DFT results

When the reaction La-O + H2 → La-H + H-O of one molecule with one La-O bond in amorphous phase of La2Si2O7 (at one 2.36 Å bond picked for a low transition state and for a low product, with the attacked La bonded to 7 O, and the leaving O to 3 La at angles of 109° and 110° to the bond, with the molecule beside it, before it reacts) is calculated with r2SCAN+rVV10 (remark: a learned potential made the glass), the Bader atomic charge Q of the attacked lanthanum centre is 2.18 e, the AIM charge on the departing oxygen atom is -1.32 e, the partial charge (Bader) on the attacking H of the molecule is -0.06 e and the transferred-H Bader charge is 0.04 e.